[HSE06 ΔSCF on r2SCAN+rVV10 geometries] clean, dimerized Si0.5Ge0.5(100) with p(2x2) dimer buckling, Si atom (in Cl5Si2; bonded to 3 Cl and Si) of reacted Si2Cl6 (split into Cl5Si2 (on Ge) and Cl (on Si)), surface coverage 0.82 nm⁻² (remark: its lab check passed, but had no case like this; one random arrangement of the alloy; other products may be lower): Si 2p3/2 core-level binding energy (CLBE, from the surface's pre-adsorption vacuum level, aligned to one measured peak) = 107.90 eV, Si 2p3/2 BE shift from the substrate signal = 3.68 eV
[DFT-PBEsol] MgO, interstitial Fe, +3 charge state with 5 unpaired e⁻: on-site IFC of Fe (isotropic) = 29.8 eV/Å²